Simulation summary

1. polar Pca2₁ phase of Hf0.5Zr0.5O2 with 6.25 cat.% Al and compensating vacancies on 1.56% of O sites, (001) film at -2% biaxial strain, one quasi-random Hf15Zr15Al2O63 cell, lowest unconstrained path found for polarization reversal in 32 formula units: DFT (LDA) (remark: not checked against measurements) switching barrier 32.3 meV per formula unit
2. ZrO2:(Sc,Ta) in the polar Pca2₁ phase, on 6.25% and 6.25% of cation sites respectively, stress-free, one quasi-random Zr28Sc2Ta2O64 cell, uniform polarization reversal through the tetragonal structure: DFT-r2SCAN (remark: not checked against measurements) switching barrier 44.2 meV per formula unit, energy of the reversed state relative to the start, with the dopants left in place -0.7 meV per formula unit, spontaneous polarization (half the charge switched along c) 51.8 μC/cm²